{"formula": "melt-quenched amorphous InGaZnO4 (quench rate 270 K/ps)", "case": "O atom (bonded to 2 In and 2 Zn at 1.97 to 2.16 Å), undefected host, quenched structure no. 4", "xc": "r²SCAN", "remark": "such values missed their lab check; a learned potential made the glass", "¹⁷O quadrupole coupling C_Q (eQV_zz/h) [MHz]": -1.91, "quadrupolar asymmetry": 0.89}